compound & symmetry & case & functional & remark & surface energy γ [J/m^2] \\
\hline
FeNi₄Al & C2/m, monoclinic & (100) surface, 7.6 Å thick layer & EAM (force field) & - & 1.80 \\
FrK₂As & Fm3̄m, cubic & (110) surface, 11.7 Å thick layer & mBEEF & doubtful: it includes the strain energy of another functional's geometry & 0.22 \\